Simulation summary

alpha-quartz GeO2 (P3121) by vdW-DF3-opt2 → theoretical direct band gap 3.29 eV; vs expt.: band gap = 6.6 eV (hexagonal, quartz type)
FeSiO3 (Pbca) by r2SCAN → theoretical band gap Eg 0.97 eV